First-principles data

Crystal  Space group  Case  Theory  Remark  Result
L12 NiPt3  Pm-3m  Ru substituting for Ni, 1 in 8  r²SCAN+rVV10  -  density of states N(E) averaged over approximately E$_{F}$ ± 0.4 eV 1.139 states/eV per atom; degree of spin polarisation around E$_{F}$ -34.43 %; max. atomic spin moment m$_{s}$ 1.641 μ_B
calcium iridate (CaIrO$_{3}$)  No. 63  -  vdW-DF-cx  -  density of states N(E) averaged over approximately E$_{F}$ ± 0.4 eV 0.511 states/eV per atom; degree of spin polarisation around E$_{F}$ -7.00 %; max. atomic spin moment m$_{s}$ 0.310 μ_B
ScZrCu$_{2}$  No. 123  -  r2SCAN  -  density of states N(E) averaged over approximately E$_{F}$ ± 0.4 eV 0.958 states/eV per atom
elemental manganese (Mn)  No. 225  Ni substitutional, 1 in 27  PBE  doubtful  density of states N(E) averaged over approximately E$_{F}$ ± 0.4 eV 1.453 states/eV per atom
PtPdSi  No. 119  neutral Pd on the Si site, 24-atom cell  PBEsol  -  density of states N(E) averaged over approximately E$_{F}$ ± 0.4 eV 0.383 states/eV per atom
Co$_{2}$ZrSi$_{2}$  No. 69  neutral Co vacancy defect, under -1% of biaxial strain in the (110) plane (on the ordered crystal's own axes), 25-atom cell  PBE  -  density of states N(E) averaged over approximately E$_{F}$ ± 0.4 eV 0.583 states/eV per atom
Ti$_{2}$CN  No. 59  Ti-site Pb (next to 2 C and 4 N), 25% Pb  r2SCAN  -  density of states N(E) averaged over approximately E$_{F}$ ± 0.4 eV 0.300 states/eV per atom
NbWS$_{4}$  -  S-site P (next to 1 Nb and 2 W) in a sheet, 12.5% P  PBEsol  -  density of states N(E) averaged over approximately E$_{F}$ ± 0.4 eV 0.543 states/eV per atom
HfWN$_{2}$  No. 187  Hf-site Pb, 1 in 9  PBE  doubtful  density of states N(E) averaged over approximately E$_{F}$ ± 0.4 eV 0.093 states/eV per atom
CaMn$_{2}$PAs  No. 156  -  LDA  -  density of states N(E) averaged over approximately E$_{F}$ ± 0.4 eV 0.757 states/eV per atom; degree of spin polarisation around E$_{F}$ 0.24 %; max. atomic spin moment m$_{s}$ 1.656 μ_B
C15 CaAl2  Fd-3m  neutral Al-on-Ca antisite, 24-atom cell  r2SCAN  -  density of states N(E) averaged over approximately E$_{F}$ ± 0.4 eV 0.465 states/eV per atom
TiReGe  No. 157  neutral Ge vacancy defect (6-fold site), 27-atom cell  AM05  -  density of states N(E) averaged over approximately E$_{F}$ ± 0.4 eV 0.599 states/eV per atom
TiSnS$_{2}$Se$_{2}$  No. 156  -  rSCAN  -  density of states N(E) averaged over approximately E$_{F}$ ± 0.4 eV 0.115 states/eV per atom
Pt$_{3}$CuAl$_{4}$  No. 146  Al-site Cd (next to 2 Cu and 5 Pt), 12.5% Cd  PBE  -  density of states N(E) averaged over approximately E$_{F}$ ± 0.4 eV 0.163 states/eV per atom
Zr2CSe  R-3m  neutral Se-on-C antisite, 28-atom cell  PBE  -  density of states N(E) averaged over approximately E$_{F}$ ± 0.4 eV 0.418 states/eV per atom
LuPd$_{3}$  No. 221  Lu-site Ti, 25% Ti  vdW-DF-cx  doubtful  density of states N(E) averaged over approximately E$_{F}$ ± 0.4 eV 0.395 states/eV per atom